Computed values

1. FeCN2 (space group No. 166): PBEsol+DMFT largest lasting magnetic moment of any d shell in the paramagnetic regime 3.746 μB, max. instantaneous d moment 3.784 μB
2. Ni2Ge2STe3 (space group No. 160), same cell size and shape as Pb2Ge2STe3: PBEsol+DMFT largest lasting magnetic moment of any d shell in the paramagnetic regime 0.249 μB, max. instantaneous d moment 1.041 μB, quasiparticle mass enhancement 1.330
3. MnGa4 (space group No. 229): PBEsol+DMFT largest lasting magnetic moment of any d shell in the paramagnetic regime 0.664 μB, max. instantaneous d moment 2.009 μB, quasiparticle mass enhancement 1.695
4. VAu (space group No. 129), at 16 GPa: PBEsol+DMFT largest lasting magnetic moment of any d shell in the paramagnetic regime 0.589 μB, max. instantaneous d moment 1.982 μB, quasiparticle mass enhancement 1.571
5. AgRhO2 (space group No. 194): PBEsol+DMFT largest lasting magnetic moment of any d shell in the paramagnetic regime 0.000 μB, max. instantaneous d moment 1.000 μB
6. V4Cr2N3 (space group No. 5): PBEsol+DMFT largest lasting magnetic moment of any d shell in the paramagnetic regime 0.448 μB, max. instantaneous d moment 2.041 μB, quasiparticle mass enhancement 1.388
7. BaNi3Ag2 (space group No. 191), same cell size and shape as BaPt3Ag2: PBEsol+DMFT largest lasting magnetic moment of any d shell in the paramagnetic regime 0.496 μB, max. instantaneous d moment 1.004 μB, quasiparticle mass enhancement 3.385
8. TiS2 (space group No. 205): PBEsol+DMFT largest lasting magnetic moment of any d shell in the paramagnetic regime 0.050 μB, max. instantaneous d moment 1.393 μB, quasiparticle mass enhancement 1.127
9. BaTiMnP2O (space group No. 47): PBEsol+DMFT largest lasting magnetic moment of any d shell in the paramagnetic regime 3.569 μB, max. instantaneous d moment 3.748 μB
10. Mg3ZrRh4 (space group P4/mmm): PBEsol+DMFT largest lasting magnetic moment of any d shell in the paramagnetic regime 0.044 μB, max. instantaneous d moment 1.064 μB, quasiparticle mass enhancement 1.087
11. Co2Ge2STe3 (space group No. 160): PBEsol+DMFT largest lasting magnetic moment of any d shell in the paramagnetic regime 0.409 μB, max. instantaneous d moment 1.449 μB, quasiparticle mass enhancement 1.408
12. NiB (space group P63/mmc): PBEsol+DMFT largest lasting magnetic moment of any d shell in the paramagnetic regime 0.064 μB, max. instantaneous d moment 1.043 μB, quasiparticle mass enhancement 1.238
13. NbW4 (space group No. 87): PBEsol+DMFT largest lasting magnetic moment of any d shell in the paramagnetic regime 0.074 μB, max. instantaneous d moment 1.698 μB, quasiparticle mass enhancement 1.015
14. paramontroseite VO2 (space group Pnma), +2% biaxial strain in the (001) plane: PBEsol+DMFT largest lasting magnetic moment of any d shell in the paramagnetic regime 0.753 μB, max. instantaneous d moment 1.584 μB, quasiparticle mass enhancement 2.250
15. NbMn4Mg (space group No. 216): PBEsol+DMFT largest lasting magnetic moment of any d shell in the paramagnetic regime 2.960 μB, max. instantaneous d moment 3.311 μB
16. cubic NbC, +3.6% shear, axes [110] and [001]: PBEsol+DMFT largest lasting magnetic moment of any d shell in the paramagnetic regime 0.066 μB, max. instantaneous d moment 1.655 μB, quasiparticle mass enhancement 1.056